Computed values

- CsIn4Cl5 (I4/m): vdW-DF3-opt2 hole conductivity effective mass (directional harmonic mean) 0.681 m0